Calculated properties

According to a collision-limit estimate on ωB97M(2)//PBE0-D3(BJ), the gas-phase reaction IrCp(CO)(PMe3) → IrCp(PMe3) + CO (remark: not checked against measurements) has a log10 of the upper limit to the high-pressure-limit rate constant (s⁻¹) at 200 °C of -16.2, a log10 of the upper limit to the high-pressure-limit rate constant (s⁻¹) at 300 °C of -10.1 and a log10 of the upper limit to the high-pressure-limit rate constant (s⁻¹) at 400 °C of -5.9. At the a collision-limit estimate on CCSD(T)//PBE0-D3(BJ) level, the gas-phase reaction NiCl2(NHMe2) → NiCl2 + HNMe2 (remark: not checked against measurements; the program warned about an electronic state) shows a log10 of the upper limit to the high-pressure-limit rate constant (s⁻¹) at 200 °C of -1.0, a log10 of the upper limit to the high-pressure-limit rate constant (s⁻¹) at 300 °C of 2.2 and a log10 of the upper limit to the high-pressure-limit rate constant (s⁻¹) at 400 °C of 4.4. At the a collision-limit estimate on ωB97M-V//PBE0-D3(BJ) level, the gas-phase reaction Ga(NEtMe)3 → Ga(NEtMe)2 + NEtMe (remark: not checked against measurements) shows a log10 of the upper limit to the high-pressure-limit rate constant (s⁻¹) at 200 °C of -13.0, a log10 of the upper limit to the high-pressure-limit rate constant (s⁻¹) at 300 °C of -7.2 and a log10 of the upper limit to the high-pressure-limit rate constant (s⁻¹) at 400 °C of -3.1. At the a collision-limit estimate on ωB97M-V//PBE0-D3(BJ) level, the gas-phase reaction PbH4 → PbH3 + H (remark: not checked against measurements) shows a log10 of the upper limit to the high-pressure-limit rate constant (s⁻¹) at 200 °C of -13.8, a log10 of the upper limit to the high-pressure-limit rate constant (s⁻¹) at 300 °C of -8.4 and a log10 of the upper limit to the high-pressure-limit rate constant (s⁻¹) at 400 °C of -4.6. According to a collision-limit estimate on ωB97M-V//PBE0-D3(BJ), the gas-phase reaction Hf(tBu)(NMe2)3 → Hf(NMe2)3 + tBu (remark: not checked against measurements) has a log10 of the upper limit to the high-pressure-limit rate constant (s⁻¹) at 200 °C of -11.2, a log10 of the upper limit to the high-pressure-limit rate constant (s⁻¹) at 300 °C of -5.7 and a log10 of the upper limit to the high-pressure-limit rate constant (s⁻¹) at 400 °C of -1.9. At the a collision-limit estimate on CCSD(T)//PBE0-D3(BJ) level, the gas-phase reaction Ge(dmap)2 → Ge(dmap) + dmap (dmap: 1-dimethylamino-2-propoxo) (remark: not checked against measurements) shows a log10 of the upper limit to the high-pressure-limit rate constant (s⁻¹) at 200 °C of -23.9, a log10 of the upper limit to the high-pressure-limit rate constant (s⁻¹) at 300 °C of -16.0 and a log10 of the upper limit to the high-pressure-limit rate constant (s⁻¹) at 400 °C of -10.4. At the a collision-limit estimate on ωB97M(2)//PBE0-D3(BJ) level, the gas-phase reaction Cu(thd)2 → Cu(thd) + thd (thd: 2,2,6,6-tetramethyl-3,5-heptanedionato) (remark: not checked against measurements) shows a log10 of the upper limit to the high-pressure-limit rate constant (s⁻¹) at 200 °C of -10.8, a log10 of the upper limit to the high-pressure-limit rate constant (s⁻¹) at 300 °C of -5.1 and a log10 of the upper limit to the high-pressure-limit rate constant (s⁻¹) at 400 °C of -1.1. At the a collision-limit estimate on ωB97M-V//PBE0-D3(BJ) level, the gas-phase reaction GaEt3(NH3) → GaEt3 + NH3 (remark: not checked against measurements) shows a log10 of the upper limit to the high-pressure-limit rate constant (s⁻¹) at 200 °C of 9.7, a log10 of the upper limit to the high-pressure-limit rate constant (s⁻¹) at 300 °C of 11.0 and a log10 of the upper limit to the high-pressure-limit rate constant (s⁻¹) at 400 °C of 11.8. According to a collision-limit estimate on ωB97M-V//PBE0-D3(BJ), the gas-phase reaction ZnMeCl → ZnMe + Cl (remark: not checked against measurements) has a log10 of the upper limit to the high-pressure-limit rate constant (s⁻¹) at 200 °C of -33.9, a log10 of the upper limit to the high-pressure-limit rate constant (s⁻¹) at 300 °C of -25.1 and a log10 of the upper limit to the high-pressure-limit rate constant (s⁻¹) at 400 °C of -18.9. According to a collision-limit estimate on PBE0-D3(BJ), the gas-phase reaction Ag(hfac)(py) → Ag(hfac) + pyridine (hfac: hexafluoroacetylacetonato, py: pyridine) (remark: not checked against measurements) has a log10 of the upper limit to the high-pressure-limit rate constant (s⁻¹) at 200 °C of 5.3, a log10 of the upper limit to the high-pressure-limit rate constant (s⁻¹) at 300 °C of 7.6 and a log10 of the upper limit to the high-pressure-limit rate constant (s⁻¹) at 400 °C of 9.3. According to a collision-limit estimate on ωB97M-V//PBE0-D3(BJ), the gas-phase reaction AlMe2Cl(SMe2) → AlMe2Cl + Me2S (remark: not checked against measurements) has a log10 of the upper limit to the high-pressure-limit rate constant (s⁻¹) at 200 °C of 9.0, a log10 of the upper limit to the high-pressure-limit rate constant (s⁻¹) at 300 °C of 10.6 and a log10 of the upper limit to the high-pressure-limit rate constant (s⁻¹) at 400 °C of 11.7. According to a collision-limit estimate on CCSD(T)//PBE0-D3(BJ), the gas-phase reaction ReI5 → ReI4 + I (remark: not checked against measurements; a ground state's spin is unsure) has a log10 of the upper limit to the high-pressure-limit rate constant (s⁻¹) at 200 °C of 2.6, a log10 of the upper limit to the high-pressure-limit rate constant (s⁻¹) at 300 °C of 5.2 and a log10 of the upper limit to the high-pressure-limit rate constant (s⁻¹) at 400 °C of 7.0. According to a collision-limit estimate on ωB97M-V//PBE0-D3(BJ), the gas-phase reaction SnH3(OiPr) → SnH3 + OiPr (remark: not checked against measurements) has a log10 of the upper limit to the high-pressure-limit rate constant (s⁻¹) at 200 °C of -17.5, a log10 of the upper limit to the high-pressure-limit rate constant (s⁻¹) at 300 °C of -11.2 and a log10 of the upper limit to the high-pressure-limit rate constant (s⁻¹) at 400 °C of -6.8. According to a collision-limit estimate on r²SCAN-D4//PBE0-D3(BJ), the gas-phase reaction Sr(C5Me5)2 → Sr(C5Me5) + C5Me5 (remark: not checked against measurements) has a log10 of the upper limit to the high-pressure-limit rate constant (s⁻¹) at 200 °C of -13.3, a log10 of the upper limit to the high-pressure-limit rate constant (s⁻¹) at 300 °C of -7.4 and a log10 of the upper limit to the high-pressure-limit rate constant (s⁻¹) at 400 °C of -3.3. According to a collision-limit estimate on r²SCAN-D4//PBE0-D3(BJ), the gas-phase reaction SiH3(CH2SiMe3) → SiH3 + CH2SiMe3 (remark: not checked against measurements) has a log10 of the upper limit to the high-pressure-limit rate constant (s⁻¹) at 200 °C of -18.2, a log10 of the upper limit to the high-pressure-limit rate constant (s⁻¹) at 300 °C of -11.6 and a log10 of the upper limit to the high-pressure-limit rate constant (s⁻¹) at 400 °C of -7.1. At the a collision-limit estimate on ωB97M-V//PBE0-D3(BJ) level, the gas-phase reaction ZrPh(OMe)3 → Zr(OMe)3 + Ph (remark: not checked against measurements) shows a log10 of the upper limit to the high-pressure-limit rate constant (s⁻¹) at 200 °C of -18.4, a log10 of the upper limit to the high-pressure-limit rate constant (s⁻¹) at 300 °C of -11.7 and a log10 of the upper limit to the high-pressure-limit rate constant (s⁻¹) at 400 °C of -7.1. According to a collision-limit estimate on ωB97M-V//PBE0-D3(BJ), the gas-phase reaction Co(MeCp)(C4H6) → Co(C4H6) + MeCp (C4H6: butadiene) (remark: not checked against measurements; unsure, as CCSD(T) disagrees; a ground state's spin is unsure) has a log10 of the upper limit to the high-pressure-limit rate constant (s⁻¹) at 200 °C of -19.9, a log10 of the upper limit to the high-pressure-limit rate constant (s⁻¹) at 300 °C of -12.7 and a log10 of the upper limit to the high-pressure-limit rate constant (s⁻¹) at 400 °C of -7.6. According to a collision-limit estimate on PBE0-D3(BJ), the gas-phase reaction Ge(tBu)4 → Ge(tBu)3 + tBu (remark: not checked against measurements) has a log10 of the upper limit to the high-pressure-limit rate constant (s⁻¹) at 200 °C of -3.8, a log10 of the upper limit to the high-pressure-limit rate constant (s⁻¹) at 300 °C of 0.7 and a log10 of the upper limit to the high-pressure-limit rate constant (s⁻¹) at 400 °C of 3.8. At the a collision-limit estimate on PBE0-D3(BJ) level, the gas-phase reaction AlEt2 → AlEt + Et (remark: not checked against measurements) shows a log10 of the upper limit to the high-pressure-limit rate constant (s⁻¹) at 200 °C of 0.1, a log10 of the upper limit to the high-pressure-limit rate constant (s⁻¹) at 300 °C of 3.5 and a log10 of the upper limit to the high-pressure-limit rate constant (s⁻¹) at 400 °C of 5.8. According to a collision-limit estimate on CCSD(T)//PBE0-D3(BJ), the gas-phase reaction SbI3 → SbI2 + I (remark: not checked against measurements) has a log10 of the upper limit to the high-pressure-limit rate constant (s⁻¹) at 200 °C of -4.6, a log10 of the upper limit to the high-pressure-limit rate constant (s⁻¹) at 300 °C of -0.8 and a log10 of the upper limit to the high-pressure-limit rate constant (s⁻¹) at 400 °C of 1.9. According to a collision-limit estimate on CCSD(T)//PBE0-D3(BJ), the gas-phase reaction ZrCpH3 → ZrCpH2 + H (remark: not checked against measurements) has a log10 of the upper limit to the high-pressure-limit rate constant (s⁻¹) at 200 °C of -17.8, a log10 of the upper limit to the high-pressure-limit rate constant (s⁻¹) at 300 °C of -11.8 and a log10 of the upper limit to the high-pressure-limit rate constant (s⁻¹) at 400 °C of -7.6. At the a collision-limit estimate on ωB97M(2)//PBE0-D3(BJ) level, the gas-phase reaction BCl2(OPh) → BCl2 + OPh (remark: not checked against measurements) shows a log10 of the upper limit to the high-pressure-limit rate constant (s⁻¹) at 200 °C of -34.6, a log10 of the upper limit to the high-pressure-limit rate constant (s⁻¹) at 300 °C of -25.1 and a log10 of the upper limit to the high-pressure-limit rate constant (s⁻¹) at 400 °C of -18.5. According to a collision-limit estimate on ωB97M(2)//PBE0-D3(BJ), the gas-phase reaction PbH → Pb + H (remark: not checked against measurements; spin-orbit coupling is treated only roughly) has a log10 of the upper limit to the high-pressure-limit rate constant (s⁻¹) at 200 °C of -5.3, a log10 of the upper limit to the high-pressure-limit rate constant (s⁻¹) at 300 °C of -1.9 and a log10 of the upper limit to the high-pressure-limit rate constant (s⁻¹) at 400 °C of 0.5. According to a collision-limit estimate on PBE0-D3(BJ), the gas-phase reaction SbMe2I → SbMe2 + I (remark: not checked against measurements) has a log10 of the upper limit to the high-pressure-limit rate constant (s⁻¹) at 200 °C of -9.7, a log10 of the upper limit to the high-pressure-limit rate constant (s⁻¹) at 300 °C of -5.2 and a log10 of the upper limit to the high-pressure-limit rate constant (s⁻¹) at 400 °C of -2.1.